First-principles data

La$_2$ZrSe$_5$ (space group Pnma) was studied in r²SCAN+rVV10, where its mass per unit volume equals 6.39 g/cm³, its energy above the convex hull of competing phases equals -41 meV atom⁻¹ and its cohesive energy per atom equals 5.60 eV atom⁻¹.

BaAg$_4$ (space group C2/m) was studied in DFT (r2SCAN), where its mass per unit volume equals 7.55 g/cm³, its energy above the convex hull of competing phases equals 34 meV atom⁻¹ and its total DOS at the Fermi energy equals 0.23 per eV per atom.

Li2PtIn (space group F-43m) was studied in DFT (r2SCAN), where its mass per unit volume equals 8.48 g/cm³, its energy above the convex hull of competing phases equals -48 meV atom⁻¹, its cohesive energy per atom equals 3.44 eV atom⁻¹ and its total DOS at the Fermi energy equals 0.34 per eV per atom.

LiCo2Ni5 (space group Fmm2) was studied in DFT (r2SCAN), where its mass per unit volume equals 8.20 g/cm³, its energy above the convex hull of competing phases equals 32 meV atom⁻¹, its cohesive energy per atom equals 4.27 eV atom⁻¹ and its total DOS at the Fermi energy equals 0.70 per eV per atom.

ReCd8Zn7Si16P32 (space group C2) was studied in DFT (r2SCAN), where its mass per unit volume equals 3.86 g/cm³, its energy above the convex hull of competing phases equals 55 meV atom⁻¹ and its cohesive energy per atom equals 3.56 eV atom⁻¹.

Within DFT (r2SCAN), La$_5$N$_4$F (space group Immm) is found to have a mass per unit volume of 6.94 g/cm³, an energy above the convex hull of competing phases of 30 meV atom⁻¹, a cohesive energy per atom of 5.82 eV atom⁻¹ and a total DOS at the Fermi energy of 0.25 per eV per atom.

CrPSe$_3$ (space group C2/m) was studied in r²SCAN+rVV10, where its mass per unit volume equals 4.82 g/cm³, its energy above the convex hull of competing phases equals 22 meV atom⁻¹ and its cohesive energy per atom equals 3.53 eV atom⁻¹.

Lu2O3 (space group Ia-3) was studied in DFT (r2SCAN), where its mass per unit volume equals 9.51 g/cm³, its energy above the convex hull of competing phases equals -601 meV atom⁻¹ and its cohesive energy per atom equals 7.30 eV atom⁻¹. In experiments on Lu2O3 (Ia-3), the density is 9.4 g/cm³ (powder).